Within r2SCAN with HSE06 band edges, zirconium substituting for lutetium (Zr_Lu) in CaLu₂O₄ (Pnma) (on the 4c site with fractional coordinates (0.08, 0.25, 0.89)) (remark: further charges may be stable) is found to have a zero-phonon line for hole capture in charge state 0 of 4.73 eV, a Franck–Condon shift for hole capture at charge 0 of 1.03 eV, an average vibrational quantum for hole capture by a center of charge 0 of 65 meV, a Huang–Rhys factor (lower bound) for hole capture in the 0 charge state of 15.9, a classical hole capture barrier from the configuration coordinate diagram (initial charge 0) of 3.30 eV and an emission peak energy for radiative hole capture in charge state 0 of 3.69 eV.
A missing sulfur atom (v_S) in LaGaOS₂ (Pbcm) (Wyckoff 4d, x = 0.34, y = 0.51, z = 0.25) was studied in r2SCAN with HSE06 band edges (remark: further charges may be stable), where its zero-phonon line energy E_ZPL for capture of an electron by the defect with charge +1 equals 1.63 eV, its reorganisation energy λ for electron capture by a centre of charge +1 equals 0.87 eV, its avg. phonon energy (e⁻ capture at q = +1) equals 28 meV, its S (Huang–Rhys, lower bound) for e⁻ capture at q = +1 equals 31.5, its classical electron capture barrier for charge state +1 equals 0.17 eV and its luminescence peak if a centre of charge +1 captures an electron radiatively equals 0.76 eV.